CH2C(CH2)N(ads) → CH2C(CH)N(ads) + H(ads) on Si-terminated TaSi2(10-12)
functional: rev-vdW-DF2
remark: not checked against measurements
reaction energy with each species adsorbed separately: 0.00 eV